We ran DFT (r2SCAN) on Be$_6$Cu$_5$Li$_2$ (0001) (R-3m) and found that its E$_{surf}$ is 1.3 J/m².
We ran G₀W₀@r2SCAN on ZrLu$_3$N$_4$ (Pm-3m) (remark: a lower bound) and found that its hot-hole lifetime at 2 eV (G0W0) is 32.9 fs and its G0W0 hole inelastic mean free path at 2 eV is 14.7 nm.
We ran DFT (r2SCAN) on Th$_3$CrLu$_2$O$_{12}$ (Cmmm) and found that its theoretical band-gap energy is 2.4 eV.
We ran DFT (PBEsol) on SnNiTc$_6$ (P-6m2) and found that its modulus of rigidity (G) is 61 GPa and its E-modulus is 171 GPa.
We ran hybrid DFT (HSE06) on Cd$_2$OS (I-42d) and found that its theoretical band-gap energy is 1.3 eV.
When BeCu$_2$Sr (R-3m) is calculated with r2SCAN with the coupling to phonons, the Sommerfeld constant γ from r2SCAN is 6.52 mJ/(mol K²).
We ran HSE06+D3 on Te2O5 (P21) and found that its net spin moment is 0.0 μB/atom.
When GeBr$_2$ (1 1 1) (P4$_2$/mnm) is calculated with DFT (r2SCAN), the E$_{surf}$ is 0.1 J/m².
We ran DFT (r2SCAN) on the (10-12) surface of Sc4Se3S (P-3m1) and found that its E$_{surf}$ is 1.0 J/m².
We ran rev-vdW-DF2 on LiMg₂SbP (P2₁, #4) and found that its crystal density is 3.20 g/cc and its energy relative to the most stable decomposition products is 99 meV per atom.
When Ti$_3$ZrCa$_4$Si$_4$O$_{20}$ (P-1) is calculated with PBE0, the E$_f$ is -3.2 eV per atom.
When Fe3Co2Rh3 (R-3m) is calculated with DFT (r2SCAN), the modulus of rigidity (G) is 99 GPa and the E-modulus is 257 GPa.
When TlK$_2$AsTe$_3$ (P2$_1$3) is calculated with r2SCAN+rVV10, the E$_f$ is -0.7 eV per atom.
We ran DFT (r2SCAN) on Nb3SiC (Cmcm) and found that its theoretical band-gap energy is 0.0 eV.
We ran hybrid DFT (HSE06) on MoAl$_6$O$_{12}$ (R-3) and found that its net spin moment is 0.0 μB/atom.
When SnB$_{12}$Cl$_{12}$ (R3) is calculated with hybrid DFT (HSE06), the theoretical smallest direct gap is 4.10 eV and the theoretical band-gap energy (incl. SOC) is 3.77 eV.
We ran DFT (r2SCAN) on Mg3Sb2 (I-42d) and found that its crystal density is 3.56 g/cc and its energy relative to the most stable decomposition products is 6 meV per atom. In the lab, Mg3Sb2 (P-3m1) shows a density of 4.088 g/cm³ (298 K).
We ran r2SCAN0 on HgSi$_2$O$_5$ (P-1) and found that its theoretical smallest direct gap is 6.36 eV, its crystal density is 4.63 g/cc and its energy relative to the most stable decomposition products is 26 meV per atom.
When CsTlCu2O2 (Imm2) (temperature: 300) is calculated with hybrid DFT (HSE06), the κ$_{ph}$ at 300 K along the most thermally conductive direction, from the BTE at the HSE06 level is 0.54 W m-1 K-1, the orientation-averaged phonon thermal conductivity at 300 K excluding phonon-isotope scattering (BTE with the HSE06 hybrid functional) is 0.49 W m-1 K-1, the four-phonon scattering fraction for heat-carrying phonons at 300 K (BTE, HSE06) is 26.4 %, the mean free path above which phonons carry half of the heat at 300 K (Boltzmann transport, HSE06) is 5.1 nm, the lattice contribution to the a-axis thermal conductivity at 300 K (HSE06 + BTE) is 0.51 W m-1 K-1 and the BTE-calculated LTC along the b axis at 300 K using HSE06 is 0.54 W m-1 K-1.
We ran r2SCAN+rVV10 on ordered Sn$_{0.5}$Ge$_{0.5}$Te (R3m) (temperature: 300) and found that its largest eigenvalue of κ$_{lat}$ (r2SCAN, phonon BTE, T = 300 K) is 4.60 W m-1 K-1, its mean κ$_{lat}$ at 300 K with no phonon–isotope scattering (r2SCAN phonon BTE) is 3.32 W m-1 K-1, its four-phonon contribution to the total scattering rate of heat-carrying phonons at 300 K (BTE, r2SCAN) is 9.1 %, its Λ$_{50}$ at 300 K (phonon BTE, r2SCAN) is 33.5 nm, its aa component of the lattice thermal conductivity tensor at 300 K (BTE with r2SCAN force constants) is 4.60 W m-1 K-1 and its κ$_{lat}$,b (300 K, BTE, r2SCAN) is 4.60 W m-1 K-1.
When CaLaMg2Au3Te2 (P4/nmm) is calculated with DFT (r2SCAN), the E$_f$ is -1.0 eV per atom.
When Ir$_3$LuSi$_7$ (R-3c) is calculated with r2SCAN, Reuss's bound at 300 K, the Reuss bulk modulus K$_R$ at 300 K (r2SCAN) is 186.9 GPa.
When Al$_2$Te$_3$ (P3$_1$) is calculated with hybrid DFT (HSE06), the theoretical band-gap energy is 2.1 eV. In experiments on Al2Te3 (phase not stated), the band gap is 2.5 eV.
We ran DFT (r2SCAN) on VMg$_2$N$_2$ (P-3m1) and found that its crystal density is 3.62 g/cc, its energy relative to the most stable decomposition products is 140 meV per atom, its atomisation energy per atom is 4.41 eV per atom and its DOS(E$_F$) is 0.29 per eV per atom.